First-principles data

With DFT-PBEsol, we obtain for La₂CdSn₂ (space group P4/m) a net magnetization of 0.00 μB/atom. With DFT-r2SCAN, we obtain for Al3PSe3 (space group Pc) a net magnetization of 0.00 μB/atom. With DFT-r2SCAN, we obtain for NaScSe₂ (space group Pmmn) a net magnetization of 0.00 μB/atom. With r2SCAN+D4, we obtain for C7N2S2F5 (space group C2/c) a net magnetization of 0.00 μB/atom. Calculations on CsSCN (space group Pnma) with r2SCAN+rVV10 yield a net magnetization of 0.00 μB/atom. With r2SCAN+rVV10, we obtain for TlReCl₆ (space group C2/c) a net magnetization of 0.25 μB/atom. Calculations on (HClO)(Cl₂)·H₂O (space group Cm) with rev-vdW-DF2 yield a net magnetization of 0.00 μB/atom. Calculations on Ag₂HfCl₆ (space group P3̄1c) with r2SCAN+rVV10 yield a net magnetization of 0.00 μB/atom. With DFT-r2SCAN, we obtain for LaRh₂Pb₂ (space group P4/nmm) a net magnetization of 0.00 μB/atom. Calculations on CrMoF6 (space group P321) with r2SCAN+U yield a net magnetization of 0.00 μB/atom. With DFT-r2SCAN, we obtain for NdP₅ (space group P2₁/m) (remark: 4f moments left out) a net magnetization of 0.00 μB/atom. With DFT-r2SCAN, we obtain for LaZn₂Al₂ (space group I4/mmm) a net magnetization of 0.00 μB/atom.